Computed values

At the r2SCAN+rVV10 level, the etch step (*Si)2SiCl2 + H(g) → (*Si)SiHCl2 + *Si• (H• breaking the Si-Si back bond; once the site has reacted with 1 Cl2) on Si(111) with a full layer of Cl, one on each top Si atom (periodic surface cell, 1.15 nm² in area) (remark: an adsorbed atom starts beneath the surface; includes the strain of a crowded layer) shows a Si-H separation at the saddle point (bond formed in the reaction) of 2.69 Å, a Si···Si separation in the transition state, a bond that is broken of 2.43 Å and a lower-bound estimate of the imaginary harmonic frequency at the transition state of 273 1/cm.